{"compound": "H-covered Si(110)", "system": "reaction Si2H6(g) + H* → Si2H5* + H2(g) (exchange with a surface group; the molecule's Si atom gives one of its own H atoms to the leaving group, and takes the surface's) at a surface Si atom, 1.25 nm² cell", "method": "ωB97M-V//r2SCAN+rVV10", "remark": "not checked against measurements", "E_ads before reaction (negative = bound) [eV]": -0.29, "reaction energy from separated reactants to separated products [eV]": -0.20, "ΔE_rxn from the separated reactants to the adsorbed products, prior to desorption [eV]": -0.26, "desorption energy of the gas-phase product [eV]": 0.06}
{"compound": "transition state of the gas-phase protolysis Ni(CH2CHCH2)Cp + HI → Ni(CH2CHCH2)I + CpH", "system": "singlet-state reaction", "method": "ωB97X-D3(BJ)", "r_Ni–C (breaking bond) [Å]": 2.11, "bond order (Mayer) of the Ni–C bond undergoing cleavage": 1.78, "r_H–I (breaking bond) [Å]": 2.01, "bond order (Mayer) of the H–I bond undergoing cleavage": 0.49, "forming Ni–I bond length [Å]": 3.75, "Mayer bond order of the forming Ni-I bond": 0.07}
{"compound": "Sr in place of Hf paired with a vacancy of O at the 180° domain wall on (010) in polar orthorhombic (Pca21) Hf0.5Zr0.5O2", "system": "with the tetragonal pattern reversed and the polar layers in register, which is locally Pbca, cations ordered in planes that alternate along c, charge 0, defect at (0, 0, 0) and (0.25, -0.25, 0.25) of the non-polar parent's cell, 3-fold O site, one defect per 53 Å² of wall", "method": "r2SCAN+rVV10", "remark": "not checked against measurements", "defect–domain-wall binding energy (positive = attractive) [eV]": 0.121, "absolute value of the defect energy difference between the two domains [eV]": 0.000}
{"compound": "gaseous RuCl2Br2⁻", "system": "quartet, anion of: dibromodichlororuthenium", "method": "ωB97X-D3(BJ)", "q_Hirshfeld(Ru) [e]": 0.34, "Hirshfeld atomic charge of each Cl [e]": -0.34, "Hirshfeld atomic charge of each Br [e]": -0.33, "Hirshfeld ρs(Ru)": 2.45, "integrated spin density on each Cl atom (Hirshfeld partitioning)": 0.14, "integrated spin density on each Br atom (Hirshfeld partitioning)": 0.13}